Calculated properties

Q: What does HSE give for the complex formed by a substitutional C impurity at the O site and a substitutional Cl impurity at the O site (C_O–Cl_O) in baddeleyite (ZrO2) (charge 0, spin 1/2, on the O site with 4 Zr at a mean 2.21 Å and the O site with 3 Zr at a mean 2.09 Å, about C1 symmetry, nucleus: Zr with 6 O at 2.07 to 2.36 Å and 1 C at 2.21 Å, 2.21 Å from the atom with the most spin) (remark: this charge is never the stable one; the isotropic part is numerically unsure by about 3 MHz; the isotropic part lacks core polarization)?
A: The isotropic ⁹¹Zr hyperfine coupling a is -111 MHz.

Task: estimate the r2SCAN+rVV10 result for a Co atom (bonded to 7 C) of intact adsorbed CoCp(CO)2 on fluorinated monoclinic HfO2(-111), with 18.3 F per nm² (coverage 0.76 per nm²) (remark: the surface is metastable, as it has a lower form; a bond of the surface opens).
Answer: shortest bond length Co-C 1.67 Å, longest bond length Co-C 2.09 Å and height above the adsorbate-free surface's top heavy atom 2.3 Å

Q: What does harmonic transition-state theory on rev-vdW-DF2 give for the decomposition of adsorbed Al(CH3CH(CH2)CH3)(CH2CHCH2) to adsorbed Al(CH2CHCH2) and CH3CH(CH2)CH3 on aluminum-terminated Ni2Al3(10-11) (remark: this method missed its lab check on barriers)?
A: The log10 of the forward rate constant in s⁻¹ (200 °C) is 5.2, the log10 of the forward rate constant in s⁻¹ (300 °C) is 6.4, the log10 of the forward rate constant in s⁻¹ (400 °C) is 7.3 and the log10 of the backward rate constant in s⁻¹ (300 °C, per site at unit coverages) is 4.2.

Task: estimate the RPBE on r2SCAN geometries result for P on Ta's site in amorphous Cu50Ta50 (mean over sites) (remark: not checked against measurements; a learned potential made the glass; only 1 site gave a value; sites were chosen for an easy hop of the host's atom).
Answer: barrier to hop into a neighbouring Ta vacancy 1.11 eV

Q: What does r2SCAN+rVV10 give for Ruddlesden-Popper-type Sr4Ti3O10 with tin substituting for 2 of the titanium atoms in 2 formula units (lowest arrangement found, stress-free, space group Cmce, the ideal Ruddlesden-Popper cell's axes a ≤ b) (remark: this method missed its lab check; the Ruddlesden-Popper cell can't hold tilts that may lower it; functionals give different space groups)?
A: The soft-mode frequency along a is 77 cm-1, the soft-mode frequency along b is 77 cm-1, the soft-mode frequency along c is 183 cm-1, the soft-mode share of the ionic permittivity along a is 0.22, the soft-mode share of the ionic permittivity along b is 0.22 and the soft-mode share of the ionic permittivity along c is 0.17.

Q: What does harmonic transition-state theory on optB88-vdW//rev-vdW-DF2 give for the reaction Rh(EtCp)* + H* → Rh* + EtCpH* on Rh(211) (EtCpH: 1-ethylcyclopentadiene) (remark: the same calculation in rev-vdW-DF2 missed its lab check on barriers; an adsorbate's ring lies on the surface, and has nearly left its metal; the saddle is only one stage's, and another may be higher; DFT didn't follow the whole path; the saddle is mainly another motion than the bond's breaking)?
A: The log10 of the forward rate constant in s⁻¹ (200 °C, per site at unit coverages) is -0.4, the log10 of the forward rate constant in s⁻¹ (300 °C, per site at unit coverages) is 1.8 and the log10 of the forward rate constant in s⁻¹ (400 °C, per site at unit coverages) is 3.3.

Task: estimate the result of a mean-field microkinetic model on optB88-vdW//rev-vdW-DF2 (worse than guessing on published processes) for thermal ALD of Ni on Ni(111) from Ni(CH2CHCH2)Cp, then NH3 (doses: 10 Pa for 2 s then 100 Pa for 10 s, with 5 s purges) (remark: this model missed its lab check; the model has no sink for the precursor's carbon, so any that stays limits growth; saturation is unsure, as dense layers rebuild the surface; near this end, the cycles swing, perhaps falsely, and their mean is taken).
Answer: lowest temperature of the ALD window (scanned from 50 to 400 °C) 375 °C

Task: estimate the r2SCAN+rVV10 result for cluster of 5 Mn atoms on Al(111) (lowest heaped or upright form).
Answer: shortest Mn-Mn distance within the cluster 2.51 Å, shortest distance to a surface Al atom 2.50 Å, net Hirshfeld spin moment on the cluster 2.8 μB and adhesion energy against the free cluster frozen in this shape (positive if bound) 7.34 eV

Q: What does transition-state theory on ωB97M-V//r2SCAN+rVV10 with a CCSD(T) cluster correction give for the etch step (*Si)2(*SiH)SiH + H2O(g) + H2O(g) → (*Si)2SiH(OH) + *SiH2 + H2O(g) (H2O breaking the Si-Si dimer bond, with a second H2O as the proton's relay) on Si(100)-(2×1) slab fully H-capped at the dimers, one H per dimer atom (1.18 nm² cell) (remark: r2SCAN+rVV10 missed its lab check on barriers)?
A: The log10 of the rate constant of crossing the barrier in s⁻¹ (from the adsorbed state, 25 °C) is -13.9 and the log10 of the rate constant of crossing the barrier in s⁻¹ (from the adsorbed state, 250 °C) is -3.4.

Q: What does PW6B95-D3(BJ)//ωB97X-D3(BJ) give for the gas-phase ligand exchange Rh(CH2CHCH2)3 + Al(N(CH3)2)3 → Rh(CH2CHCH2)2(N(CH3)2) + Al(CH2CHCH2)(N(CH3)2)2 (remark: not checked against measurements)?
A: The transition-state enthalpy at 298 K (relative to the separated reactants, singlet path, step 1 of 2) is 50.8 kJ/mol.

Q: What does rev-vdW-DF2 give for the reaction PtF6(g) + 3/2 (CH3)2NNH2(g) → Pt(s) + CH3NCH2(g) + HCN(g) + 1/2 N2(g) + 6 HF(g) (remark: this method missed its lab check, putting depositions too far uphill)?
A: The electronic reaction energy is -6.51 eV, the reaction free energy with each gas at 1 bar (200 °C) is -11.07 eV, the reaction free energy with each gas at 1 bar (300 °C) is -11.93 eV and the reaction free energy with each gas at 1 bar (400 °C) is -12.80 eV.

Task: estimate the rev-vdW-DF2 result for SiHCl3 on the Si-terminated TiSi2(111) slab (Strukturbericht C54, initial I adatom density 5.9 per nm²) (1.36 nm² cell) (remark: this method missed its lab check on clean surfaces; the layer has a lower arrangement that the search missed).
Answer: adsorption energy (negative if bound) -0.38 eV

Q: What does harmonic transition-state theory on RPBE//rev-vdW-DF2 give for the reaction Mo(CH2CHCH2)Cp(CO)2* → Mo(CH2CHCH2)(CO)2* + (Cp)* on Mo(321) precovered with 1.8 (Cp) per nm² (1.67 nm² cell) (remark: an adsorbate's ring lies on the surface, and has nearly left its metal; it may split as it lands; the barrier may be far too high, as the path may not begin at the reactant's lowest pose; a lower path, on which other bonds change too, may exist; only an estimate, as no saddle converged; may be too fast, as any rise to the separated fragments isn't counted)?
A: The log10 of the forward rate constant in s⁻¹ (200 °C) is -35.9, the log10 of the forward rate constant in s⁻¹ (300 °C) is -26.9 and the log10 of the forward rate constant in s⁻¹ (400 °C) is -20.6.

Task: estimate the r2SCAN+rVV10//rev-vdW-DF2 result for the reaction Ni(CH2CHCH2)(Cp)* → Ni(Cp)* + CH2CHCH2* on Al/Ni-terminated NiAl(110) precovered with 4.3 C2H5 per nm² (0.94 nm² cell) (remark: the same calculation in rev-vdW-DF2 missed its lab check on clean surfaces' barriers; the layer rearranges into a higher form than its reference, and a lower one may exist; DFT didn't follow the whole path).
Answer: activation barrier from the adsorbed reactant 1.67 eV and energy of the transition state relative to the gas-phase reactant 1.02 eV

Q: What does HSE06 on r2SCAN geometries give for a Zn atom (bonded to 5 O at 1.95 to 2.26 Å) in amorphous gallium zinc oxide with an atomic Ga:Zn ratio of 1:2 (defect-free, quenched sample 4) (remark: such values missed their lab check; a learned potential made the glass)?
A: The quadrupole coupling C_Q of ⁶⁷Zn is 22.0 MHz.

Task: estimate the rev-vdW-DF2 result for the reaction Ru(EtCp)(dmpd)* → Ru(cyclo[C(CH2CH3)CCHCHCH])(dmpd)* + H* on Ru(10-15) precovered with 1.2 (EtCp) per nm² (1.69 nm² cell, dmpd: 2,4-dimethylpentadienyl) (remark: this method missed its lab check on clean surfaces' barriers).
Answer: activation barrier from the adsorbed reactant 1.08 eV and energy of the transition state relative to the gas-phase reactant -2.69 eV

Q: What does r²SCAN give for the V_C–P complex in TiC (space group Fm-3m) (P next to 6 Ti) (remark: not checked against measurements; the lowest interstitial has a host atom off its site, which may take a high barrier to reach; in the undisturbed crystal it would dissolve less, bind to vacancies more strongly and perhaps move faster)?
A: The binding energy of interstitial P to the vacancy (positive if they attract, without zero-point energy) is 3.99 eV and the binding energy of interstitial P to the vacancy (positive if they attract, with zero-point energy) is 3.99 eV.

Task: estimate the LAK on r2SCAN geometries result for an O atom (bonded to 2 Ga and 1 Zn; 3.90 Å from the defect) at an O vacancy holding two H (charge +2; as one H on metal and a hydroxyl; the missing O was bonded to 2 Ga and 1 Zn; nearest metals Ga at 1.8 Å, Ga at 2.1 Å, Zn at 2.5 Å, Ga at 2.9 Å and Ga at 3.1 Å) in amorphous gallium zinc oxide with an atomic Ga:Zn ratio of 5:1 (remark: such values missed their lab check; a learned potential made the glass).
Answer: quadrupole coupling C_Q of ¹⁷O 5.11 MHz

Task: estimate the r2SCAN+rVV10 result for anatase TiO2 with 1 P for Ti and 1 N for O in 16 formula units (lowest arrangement found, stress-free, space group P1, the ideal anatase cell's axes a ≤ b) (remark: not checked against measurements; the cell is polar, so this may be a frozen ferroelectric's response; includes local shifts around the defects).
Answer: ionic polarization from formal charges 10.4 μC/cm²

Task: estimate the r2SCAN+rVV10 result for the etch step (*N)2(*NH)SiCl + HCl(g) → (*N)(*NH)SiCl2 + *NH (HCl breaking the Si-N back bond (to *N)) on β-Si3N4(0001) with 6.0 Cl and 6.0 NH per nm² (1.50 nm² cell) (remark: the saddle covers only a later part of the step; the saddle may be that of another motion; charges from the smooth valence density).
Answer: total Bader charge of the atoms that came from the gas (at the transition state) -0.28 e

Task: estimate the TASK result for C on O's site near the interface of amorphous HfO2 on amorphous InGa3Zn2O8 (6.8 Å into the amorphous InGa3Zn2O8 from interface 2) (remark: one site in one model; a metastable level in HSE06; the glass itself may hold the carrier; the same calculation in HSE06 missed its lab check).
Answer: transition level above valence band of amorphous InGa3Zn2O8 (0/-1) 2.21 eV

Task: estimate the ωB97X-D3(BJ) result for the transition state of the gas-phase protolysis SiH2Cl2 + CH3C(O)OH → SiHCl2OC(CH3)(O) + H2 (singlet path).
Answer: magnitude of the imaginary frequency 935 cm-1, Si-H distance (additional bond between the two reactants) 2.24 Å, Si-H Mayer bond order (additional bond between the two reactants) 0.14 and total Hirshfeld charge on the first reactant's atoms -0.17 e

Task: estimate the r2SCAN on HSE06 geometries result for vanadium (V, which isn't a vacancy) on Ti's site in rutile TiO2 (space group P42/mnm) (charge 0, spin 1/2, about C2v symmetry, nucleus: V with 6 O at 1.73 to 2.16 Å, part of the defect and with the most spin) (remark: its structure isn't quite that of the measured centre).
Answer: net spin on the atom (in its Voronoi cell) 0.946 electrons

Task: estimate the HSE06 at r2SCAN's lattice result for the complex formed by a substitutional Si impurity at the Y site and an O vacancy defect (Si_Y–Vac_O) in cubic Y2O3 (space group Ia-3) (charge +3, C1 symmetry, local vibrational mode: the highest of 4) (remark: its lab check passed, but had no case like this).
Answer: harmonic wavenumber 824 cm-1